[HSE06 ΔSCF on r2SCAN geometries] amorphous In-Ga-Zn oxide (In:Ga:Zn = 10:1:1), In atom (neighbours O at 2.05, 2.09, 2.14, 2.18, 2.23 and 2.26 Å; nearest metal In at 3.06 Å; 2.78 Å from the defect) at interstitial H (charge +1; as a hydroxyl; nearest metals Zn at 2.5 Å, In at 2.7 Å, In at 2.8 Å, In at 2.8 Å and In at 3.4 Å) (remark: not checked against measurements; a learned potential made the glass; without the cell's charged background, about 0.2 eV higher per unit of positive charge): In 3d core-level shift (CLS) from the mean In binding energy in the pristine film = -0.37 eV